Calculated properties

crystal	space group	system	method	remark	surface energy [J/m2]
BaMgZnGa2	I-4m2	(100) surface plane, 4.5 Å thick layer	DFT-LDA	doubtful: it includes the strain energy of another functional's geometry	0.97